Calculated properties

## GaLaBaO₄ [I4mm, tetragonal], neutral oxygen vacancy defect (next to 1 Ga), 35-atom cell, from the pure elements
DFT (PBE) results
defect formation energy: 4.5 eV

## bulk Janus 2H-MoSSe, neutral selenium-on-sulfur antisite, 24-atom cell, from the pure elements
DFT-LDA results
remark: doubtful: it includes the strain energy of another functional's geometry
defect formation energy: 0.6 eV